Relaxed structures from a DFT study of Ca on Zr's site next to a vacancy of O in ZrO2 (P21/c)

They can include metastable forms and reference structures, such as a clean host or a free molecule. Learned potentials proposed many of the starting structures, and made any amorphous part.

A periodic cell (CaO95Zr47), relaxed in r2SCAN:
143
Lattice="-4.2817 -10.4501 -5.2588 4.2817 -10.4501 5.2588 -11.1779 5.2251 5.2588" pbc="T T T"
Zr -3.382 -10.234 -3.75
O -4.97 -9.113 -2.73
O -4.493 -11.775 -2.49
O -4.476 -6.592 -2.523
O -7.747 -9.504 -1.882
O -2.659 -14.835 -1.784
O -2.629 -9.572 -1.823
O -2.647 -4.384 -1.811
Zr -6.054 -10.67 -1.523
Zr -6.041 -5.46 -1.544
Zr -3.842 -13.277 -1.11
Zr -3.809 -8.063 -1.098
Zr -8.971 -8.049 -1.103
O -2.06 -17.546 -0.932
O -7.263 -12.158 -0.793
O -2.108 -12.202 -0.83
O -12.373 -6.981 -0.832
O -2.074 -6.97 -0.782
O -7.242 -6.95 -0.809
O -5.405 -14.415 -0.107
O -0.246 -14.399 -0.134
O -10.536 -9.184 -0.116
O -5.365 -9.183 -0.1
O -0.258 -9.2 -0.12
O -10.529 -3.956 -0.111
O -5.415 -3.973 -0.118
O -0.242 -3.971 -0.116
O -0.14 -19.545 -0.023
O -4.914 -11.724 0.129
O -10.055 -6.491 0.114
O -4.908 -6.507 0.103
O -3.084 -13.926 0.83
O -8.198 -8.734 0.796
O -3.015 -8.733 0.827
O -13.3 -3.513 0.815
O -8.218 -3.481 0.825
O -3.079 -3.53 0.831
Zr -1.295 -18.12 1.078
Zr -1.353 -12.877 1.091
Zr -6.5 -12.84 1.109
Zr -11.639 -7.627 1.089
Zr -6.488 -7.62 1.099
Zr -1.32 -7.604 1.101
Zr -11.633 -2.397 1.11
Zr -6.494 -2.393 1.107
Zr -1.355 -2.37 1.077
Zr 0.878 -10.348 1.37
Zr 0.905 -15.454 1.521
Zr -9.404 -10.24 1.526
Zr -4.236 -10.234 1.533
Zr -9.405 -5.012 1.533
Zr -4.28 -5.008 1.51
Zr 0.903 -4.982 1.521
Zr -4.259 0.211 1.527
Zr -4.252 -15.441 1.555
O -2.552 -16.608 1.771
O -7.671 -11.329 1.83
O -2.476 -11.298 1.81
O -12.812 -6.098 1.8
O -7.675 -6.102 1.815
O -2.545 -6.116 1.81
O -7.679 -0.863 1.809
O -2.56 -0.907 1.861
O -0.691 -14.355 2.489
O -5.821 -14.317 2.529
O -10.981 -9.113 2.511
O -5.802 -9.107 2.519
O -10.97 -3.884 2.523
O -5.844 -3.876 2.514
O -0.684 -3.866 2.517
O -5.833 1.345 2.524
O -5.347 -17.018 2.743
O -0.17 -11.803 2.715
O -0.321 -9.142 2.652
O -10.493 -6.582 2.728
O -5.349 -6.575 2.735
O -0.245 -6.537 2.742
O -5.356 -1.335 2.747
O -10.493 -11.753 2.757
O -5.329 -11.784 2.755
O -10.498 -1.351 2.76
O -3.489 -14.803 3.436
O -8.633 -9.565 3.429
O -3.446 -9.549 3.44
O -3.527 -4.34 3.437
O -8.642 -14.802 3.455
O -8.671 -4.369 3.479
O -8.672 0.871 3.454
Zr -6.928 -15.889 3.74
Zr -12.079 -10.665 3.717
Zr -6.91 -10.667 3.741
Zr -1.748 -10.683 3.742
Zr -12.101 -5.459 3.689
Zr -6.922 -5.445 3.735
Zr -1.823 -5.399 3.712
Zr -12.076 -0.214 3.733
Zr -6.948 -0.215 3.734
Zr -9.826 -8.076 4.135
Zr -9.869 2.429 4.149
Zr -9.822 -13.278 4.16
Zr -4.685 -13.279 4.164
Zr 0.492 -13.291 4.172
Zr -4.69 -8.049 4.154
Zr -9.84 -2.831 4.17
Zr -4.706 -2.82 4.167
Zr 0.352 -7.888 4.254
O -2.945 -12.186 4.432
O -8.116 -6.961 4.443
O -2.95 -6.959 4.45
O -8.114 -1.761 4.437
O -8.102 -12.165 4.457
O 2.119 -12.219 4.51
O -6.264 -9.172 5.147
O -6.274 -3.952 5.138
O -1.144 -9.159 5.174
O -10.97 -6.524 5.306
O -5.785 -6.481 5.34
O -10.973 -11.693 5.371
O -5.767 -11.714 5.379
O -0.64 -11.711 5.372
O -0.634 -6.491 5.379
O -10.932 -1.278 5.389
O -5.792 -1.267 5.377
O -10.871 3.894 5.448
O 1.312 -8.892 5.852
O -9.098 -8.712 6.071
O -3.959 -8.698 6.088
O -3.933 -3.486 6.065
O -9.079 1.735 6.085
O -9.116 -3.487 6.162
Zr -7.364 -7.586 6.378
Zr -2.26 -7.62 6.393
Zr -7.361 -2.389 6.379
Zr -5.142 -10.226 6.799
Zr -5.146 -5.004 6.795
O -8.618 -6.076 7.028
O -8.553 -11.339 7.083
O -3.375 -6.064 7.064
O -8.539 -0.844 7.054
O -6.625 -3.794 7.747
O -6.734 -9.123 7.775
O -6.133 -6.627 7.919
Ca -7.733 -5.403 9.025

A periodic cell (CaO95Zr47, charge -1, net moment 1 μB), relaxed in r2SCAN:
143
Lattice="-4.2817 -10.4501 -5.2588 4.2817 -10.4501 5.2588 -11.1779 5.2251 5.2588" pbc="T T T"
Zr -3.394 -10.232 -3.742
O -4.97 -9.119 -2.719
O -4.48 -11.798 -2.472
O -4.475 -6.581 -2.519
O -2.628 -14.803 -1.808
O -7.791 -9.599 -1.816
O -2.626 -9.566 -1.822
O -2.598 -4.273 -1.832
Zr -6.051 -10.667 -1.521
Zr -6.067 -5.469 -1.545
Zr -3.811 -13.288 -1.084
Zr -8.975 -8.069 -1.105
Zr -3.82 -8.062 -1.104
O -2.071 -17.431 -0.825
O -7.233 -12.197 -0.836
O -2.102 -12.177 -0.806
O -12.399 -6.958 -0.811
O -7.236 -6.987 -0.831
O -2.104 -6.945 -0.812
O -5.394 -14.407 -0.114
O -0.25 -14.39 -0.117
O -10.549 -9.187 -0.116
O -5.403 -9.188 -0.112
O -0.236 -9.177 -0.12
O -10.527 -3.96 -0.114
O -5.4 -3.968 -0.12
O -0.256 -3.97 -0.106
O -0.158 -19.538 -0.013
O -4.922 -11.719 0.132
O -10.064 -6.5 0.117
O -4.916 -6.492 0.107
O -3.07 -13.934 0.827
O -8.218 -8.712 0.809
O -3.084 -8.707 0.814
O -13.299 -3.534 0.811
O -8.214 -3.477 0.826
O -3.057 -3.46 0.77
Zr -1.314 -18.084 1.093
Zr -6.497 -12.85 1.103
Zr -1.336 -12.839 1.098
Zr -11.654 -7.617 1.102
Zr -6.487 -7.619 1.098
Zr -1.34 -7.623 1.101
Zr -11.636 -2.394 1.11
Zr -6.496 -2.379 1.108
Zr -1.305 -2.434 1.173
Zr -4.256 -15.46 1.531
Zr 0.911 -15.444 1.516
Zr -9.408 -10.229 1.53
Zr -4.258 -10.233 1.533
Zr -9.405 -5.007 1.525
Zr -4.242 -5.001 1.517
Zr 0.92 -5.016 1.524
Zr -4.242 0.222 1.514
Zr 0.917 -10.24 1.55
O -2.521 -16.537 1.805
O -7.676 -11.327 1.809
O -2.534 -11.327 1.814
O -12.838 -6.114 1.824
O -7.668 -6.094 1.795
O -2.519 -6.088 1.808
O -7.676 -0.862 1.809
O -2.497 -0.867 1.753
O -0.687 -14.353 2.508
O -5.821 -14.325 2.517
O -10.981 -9.094 2.516
O -5.834 -9.098 2.512
O -0.774 -9.105 2.489
O -10.969 -3.882 2.519
O -5.817 -3.877 2.501
O -0.664 -3.9 2.532
O -5.829 1.346 2.515
O -0.213 -11.82 2.749
O -10.499 -6.56 2.742
O -5.336 -6.564 2.726
O -0.199 -6.573 2.744
O -5.351 -1.341 2.741
O -5.337 -17.023 2.754
O -10.492 -11.758 2.756
O -5.354 -11.792 2.755
O -10.498 -1.346 2.755
O -8.629 -14.798 3.448
O -8.644 -9.565 3.424
O -8.646 -4.352 3.441
O -3.487 -4.338 3.421
O -8.662 0.884 3.445
O -3.505 -14.81 3.459
O -3.521 -9.591 3.457
O 1.47 -9.606 3.451
Zr -6.923 -15.896 3.735
Zr -12.071 -10.671 3.741
Zr -6.926 -10.668 3.737
Zr -1.77 -10.654 3.725
Zr -1.772 -5.454 3.739
Zr -12.076 -5.443 3.732
Zr -6.917 -5.447 3.723
Zr -12.072 -0.223 3.735
Zr -6.936 -0.214 3.731
Zr 0.391 -13.321 4.15
Zr 0.457 -8.067 4.149
Zr -9.872 2.421 4.144
Zr -9.834 -13.289 4.164
Zr -4.684 -13.277 4.16
Zr -9.836 -8.055 4.154
Zr -4.696 -8.055 4.155
Zr -9.833 -2.841 4.164
Zr -4.688 -2.835 4.154
O -2.947 -12.194 4.443
O -8.104 -6.965 4.42
O -2.96 -6.97 4.433
O -8.107 -1.738 4.437
O -8.108 -12.171 4.459
O -6.257 -9.188 5.14
O -6.262 -3.958 5.126
O -1.123 -9.185 5.153
O -5.783 -6.484 5.337
O -10.926 -11.682 5.372
O -5.773 -11.719 5.382
O -0.617 -11.724 5.367
O -10.957 -6.499 5.365
O -0.649 -6.481 5.385
O -10.932 -1.276 5.376
O -5.776 -1.27 5.373
O -10.979 3.879 5.436
O -9.067 -8.765 6.026
O -3.942 -8.701 6.077
O 1.207 -8.69 6.095
O -9.068 -3.503 6.082
O -3.926 -3.495 6.055
O -9.085 1.723 6.074
Zr -7.358 -7.597 6.372
Zr -2.21 -7.615 6.367
Zr -7.337 -2.394 6.369
Zr -5.132 -10.217 6.79
Zr -5.134 -5.019 6.798
O -8.641 -6.221 7.045
O -8.562 -11.346 7.097
O -3.362 -6.079 7.063
O -8.54 -0.88 7.075
O -6.613 -3.808 7.741
O -6.724 -9.13 7.777
O -6.113 -6.634 7.921
Ca -7.79 -5.394 9.003

A periodic cell (CaO95Zr47, charge -2), relaxed in r2SCAN:
143
Lattice="-4.2817 -10.4501 -5.2588 4.2817 -10.4501 5.2588 -11.1779 5.2251 5.2588" pbc="T T T"
Zr -3.397 -10.24 -3.739
O -4.973 -9.114 -2.712
O -4.467 -11.778 -2.465
O -4.474 -6.585 -2.52
O -2.622 -14.791 -1.813
O -7.792 -9.592 -1.807
O -2.624 -9.57 -1.815
O -2.627 -4.34 -1.812
Zr -6.048 -10.673 -1.517
Zr -6.043 -5.443 -1.54
Zr -3.82 -13.282 -1.101
Zr -8.966 -8.063 -1.106
Zr -3.821 -8.066 -1.104
O -2.081 -17.414 -0.815
O -7.239 -12.198 -0.827
O -2.099 -12.181 -0.808
O -12.392 -6.967 -0.819
O -7.233 -6.973 -0.827
O -2.095 -6.967 -0.818
O -5.4 -14.399 -0.115
O -0.247 -14.393 -0.124
O -10.54 -9.187 -0.119
O -5.405 -9.188 -0.106
O -0.236 -9.184 -0.119
O -10.53 -3.963 -0.115
O -5.4 -3.968 -0.103
O -0.23 -3.999 -0.1
O -0.171 -19.544 -0.011
O -4.925 -11.72 0.136
O -10.061 -6.498 0.117
O -4.908 -6.498 0.103
O -3.071 -13.935 0.82
O -8.219 -8.705 0.819
O -3.087 -8.713 0.817
O -13.304 -3.531 0.811
O -8.221 -3.477 0.831
O -3.075 -3.472 0.823
Zr -1.316 -18.082 1.097
Zr -6.5 -12.853 1.106
Zr -1.33 -12.847 1.105
Zr -11.655 -7.619 1.097
Zr -6.486 -7.616 1.096
Zr -1.344 -7.623 1.104
Zr -11.641 -2.396 1.108
Zr -6.489 -2.388 1.104
Zr -1.345 -2.402 1.111
Zr -4.249 -15.456 1.531
Zr 0.904 -15.445 1.523
Zr -9.409 -10.23 1.53
Zr -4.258 -10.235 1.537
Zr 0.916 -10.231 1.542
Zr -9.407 -5.008 1.527
Zr -4.257 -4.998 1.516
Zr 0.905 -5.006 1.525
Zr -4.239 0.222 1.514
O -2.522 -16.537 1.811
O -7.674 -11.321 1.808
O -2.537 -11.338 1.819
O -12.821 -6.107 1.822
O -7.666 -6.087 1.794
O -2.525 -6.093 1.805
O -7.675 -0.863 1.807
O -2.504 -0.855 1.792
O -0.691 -14.355 2.49
O -5.821 -14.327 2.517
O -10.976 -9.094 2.512
O -5.836 -9.102 2.514
O -0.786 -9.104 2.491
O -10.97 -3.882 2.519
O -5.829 -3.877 2.515
O -0.668 -3.907 2.527
O -5.826 1.347 2.51
O -10.492 -6.563 2.745
O -5.343 -6.571 2.727
O -0.199 -6.576 2.741
O -5.351 -1.344 2.744
O -5.338 -17.024 2.752
O -10.492 -11.758 2.758
O -5.358 -11.796 2.757
O -0.199 -11.802 2.751
O -10.496 -1.348 2.753
O -8.652 -9.578 3.437
O 1.487 -9.562 3.419
O -8.652 -4.362 3.45
O -3.505 -4.354 3.443
O -8.662 0.885 3.443
O -8.634 -14.804 3.452
O -3.502 -14.805 3.46
O -3.524 -9.596 3.459
Zr -6.926 -15.902 3.734
Zr -12.075 -10.67 3.739
Zr -6.928 -10.671 3.741
Zr -1.765 -10.664 3.725
Zr -6.92 -5.451 3.727
Zr -12.078 -5.45 3.734
Zr -1.771 -5.44 3.729
Zr -12.075 -0.226 3.738
Zr -6.938 -0.211 3.727
Zr 0.452 -8.061 4.146
Zr -9.847 -13.298 4.167
Zr -4.686 -13.28 4.162
Zr 0.479 -13.274 4.183
Zr -9.836 -8.055 4.155
Zr -4.694 -8.056 4.156
Zr -9.835 -2.837 4.164
Zr -4.692 -2.837 4.16
Zr -9.894 2.427 4.151
O -8.108 -12.183 4.45
O -2.959 -12.191 4.447
O -8.091 -6.989 4.404
O -2.955 -6.978 4.427
O -8.104 -1.739 4.432
O -6.258 -9.19 5.144
O -1.121 -9.181 5.147
O -6.267 -3.961 5.133
O -5.781 -6.485 5.337
O -10.928 -11.687 5.374
O -5.778 -11.72 5.382
O -0.635 -11.717 5.375
O -10.956 -6.504 5.363
O -0.652 -6.471 5.383
O -10.933 -1.288 5.377
O -5.779 -1.269 5.377
O -10.908 3.89 5.449
O -9.08 -8.745 6.05
O -3.942 -8.7 6.078
O 1.207 -8.69 6.092
O -9.076 -3.483 6.073
O -3.934 -3.489 6.067
O -9.072 1.717 6.073
Zr -7.361 -7.596 6.378
Zr -2.21 -7.611 6.362
Zr -7.344 -2.393 6.374
Zr -5.131 -10.217 6.795
Zr -5.147 -5.019 6.806
O -8.611 -6.162 6.982
O -8.554 -11.343 7.084
O -3.363 -6.076 7.059
O -8.543 -0.88 7.078
O -6.62 -3.808 7.747
O -6.727 -9.135 7.777
O -6.113 -6.635 7.917
Ca -7.829 -5.442 9.027
